DFT results

Q: What does rev-vdW-DF2//r2SCAN+rVV10 give for the etch step (*Ge)2(*GeI)GeI + I(g) → (*Ge)2GeI2 + *GeI• (I• breaking the Ge-Ge dimer bond) on Ge(100) 2×1 with both atoms of every dimer bearing one I (1.28 nm² cell) (remark: r2SCAN+rVV10 missed its lab check on barriers; a barrierless path may exist; its electronic state is in doubt; semilocal DFT tends to lower or remove radicals' barriers; without the halogen atom's spin-orbit coupling)?
A: The TS energy relative to separated reactants is -0.26 eV.

Q: What does r2SCAN with HSE06 band edges give for Au_{Al} in ordered Ga0.875Al0.125As (space group F-43m, cubic) (an ordered alloy) (remark: such peaks were too low in GaN)?
A: The free-to-bound emission peak (radiative hole capture, initial q = -2) is 0.84 eV.